Calculated properties

According to HSE06 on r2SCAN geometries, an O atom (bonded to 1 In, 1 Ga and 1 Zn; to 1 In, 1 Ga and 2 Zn without the defect; 2.52 Å from the defect) at an O vacancy (charge +2; the missing O was bonded to 1 In, 1 Ga and 2 Zn; nearest metals Ga at 1.9 Å, In at 2.1 Å, Zn at 2.5 Å, Zn at 2.5 Å and In at 3.7 Å) in a-InGaZnO₄ cooled at a rate of 3 × 10¹² K/s (remark: such values missed their lab check; a learned potential made the glass) has a quadrupole coupling C_Q of ¹⁷O of 3.14 MHz.